1. alpha-cristobalite SiO2(100) slab (space group P41212), 10.1 Å film: DFT (r2SCAN) mean distance to the nearest neighbour 1.575 Å, distance between the film's outermost nuclei 8.693 Å, shortest distance between two atoms 1.524 Å
2. Co2NiSi6 (space group I4/mmm), (100) surface, 3.8 Å film: DFT (r2SCAN) mean distance to the nearest neighbour 2.270 Å, distance between the film's outermost nuclei 2.044 Å, shortest distance between two atoms 2.252 Å
3. CsCl-type RhFe(110) slab, 6.3 Å film: DFT (PBEsol) mean distance to the nearest neighbour 2.539 Å, distance between the film's outermost nuclei 4.274 Å, shortest distance between two atoms 2.499 Å
4. Zn2SSe(11-20) slab (space group R3m), 7.8 Å film: DFT (PBEsol) mean distance to the nearest neighbour 2.303 Å, distance between the film's outermost nuclei 6.435 Å, shortest distance between two atoms 2.253 Å
5. ZnSe(110) slab, 5.9 Å film: DFT (LDA) mean distance to the nearest neighbour 2.363 Å, distance between the film's outermost nuclei 4.236 Å, shortest distance between two atoms 2.346 Å
6. GeSi2N4(010) slab (space group P21/m), 4.5 Å film: DFT (PBEsol) mean distance to the nearest neighbour 1.700 Å, distance between the film's outermost nuclei 3.666 Å, shortest distance between two atoms 1.616 Å
7. CSi2(100) slab (space group Imm2), 6.4 Å film: DFT (PBE) mean distance to the nearest neighbour 1.922 Å, distance between the film's outermost nuclei 5.904 Å, shortest distance between two atoms 1.810 Å
8. AgAu, (11-20)-oriented slab, about 9 Å thick ({110} on the underlying cubic axes), with Cd for the outermost Ag: DFT (PBE) mean distance to the nearest neighbour 2.851 Å, height between the outermost atoms 7.513 Å, distance from a replaced site to the nearest atom of the rest of the film 2.908 Å
9. Li4SiGeO6 (space group Cm), (010) surface, 14.2 Å film: DFT (PBEsol) mean distance to the nearest neighbour 1.749 Å, distance between the film's outermost nuclei 12.60 Å, shortest distance between two atoms 1.601 Å
10. MnS2(001) slab (space group Pa-3), 10.9 Å film: DFT (PBEsol) mean distance to the nearest neighbour 2.224 Å, distance between the film's outermost nuclei 9.713 Å, shortest distance between two atoms 2.212 Å
11. MgCa2Li(110) slab (space group Fm-3m), 8.4 Å film: DFT (PBE) mean distance to the nearest neighbour 3.335 Å, distance between the film's outermost nuclei 5.413 Å, shortest distance between two atoms 3.327 Å
12. GeSiO4(100) slab (space group Pmn21), 7.0 Å film: DFT (PBEsol) mean distance to the nearest neighbour 1.762 Å, distance between the film's outermost nuclei 6.122 Å, shortest distance between two atoms 1.651 Å
13. GeSi2C2Sn(100) slab (space group Imm2), 6.2 Å film: DFT (PBEsol) mean distance to the nearest neighbour 1.994 Å, distance between the film's outermost nuclei 5.124 Å, shortest distance between two atoms 1.775 Å
14. NiPtSi2(100) slab (space group Pmn21), 10.6 Å film: DFT (PBE) mean distance to the nearest neighbour 2.328 Å, distance between the film's outermost nuclei 8.801 Å, shortest distance between two atoms 2.233 Å
15. FeB-type HfSi (space group Pnma), (100) surface, 10.2 Å film: DFT (PBEsol) mean distance to the nearest neighbour 2.540 Å, distance between the film's outermost nuclei 8.629 Å, shortest distance between two atoms 2.420 Å
16. CdSe, (110)-oriented slab, about 9 Å thick, with S for the outermost Se: DFT (PBE) mean distance to the nearest neighbour 2.549 Å, height between the outermost atoms 6.601 Å, distance from a replaced site to the nearest atom of the rest of the film 2.515 Å
17. PtZrSi(010) slab (space group Pnma), 3.9 Å film: DFT (PBE) mean distance to the nearest neighbour 2.577 Å, distance between the film's outermost nuclei 2.393 Å, shortest distance between two atoms 2.497 Å
18. Pt2GeSi(100) slab (space group Pmn21), 5.4 Å film: DFT (PBEsol) mean distance to the nearest neighbour 2.406 Å, distance between the film's outermost nuclei 3.807 Å, shortest distance between two atoms 2.364 Å
19. Ce2TeI2 (space group R-3m), sheet, 2 layers: PBE+D3(BJ) mean distance to the nearest neighbour 3.146 Å, height between the outermost atoms 18.62 Å, mean spacing of the layers 10.94 Å
20. Cu3Pt(100) slab (space group P2/m), 8.4 Å film: DFT (LDA) mean distance to the nearest neighbour 2.440 Å, distance between the film's outermost nuclei 6.987 Å, shortest distance between two atoms 2.384 Å
21. NiPdGe2(100) slab (space group Pmn21), 7.0 Å film: DFT (PBEsol) mean distance to the nearest neighbour 2.366 Å, distance between the film's outermost nuclei 5.234 Å, shortest distance between two atoms 2.290 Å
22. Nb3Ta(110) slab (space group Fm-3m), 9.3 Å film: DFT (PBEsol) mean distance to the nearest neighbour 2.747 Å, distance between the film's outermost nuclei 6.782 Å, shortest distance between two atoms 2.736 Å
23. SnInAg(010) slab (space group Amm2), 8.7 Å film: DFT (PBEsol) mean distance to the nearest neighbour 2.905 Å, distance between the film's outermost nuclei 6.753 Å, shortest distance between two atoms 2.828 Å
24. VTaC2(110) slab (space group P4/mmm), 6.5 Å film: DFT (PBEsol) mean distance to the nearest neighbour 2.083 Å, distance between the film's outermost nuclei 4.463 Å, shortest distance between two atoms 1.964 Å